Calculated properties

Within r²SCAN, GB diffusion of F in the Σ5 (310)[001] symmetric tilt GB of fcc Rh (remark: this method missed its lab check) is found to have a substitutional F energy relative to the most stable F site there of 0.16 eV, an energy of the F_Rh–v_Rh pair above the most favourable F configuration there of 1.03 eV and an interstitial F energy relative to the most stable F site there of 0.00 eV.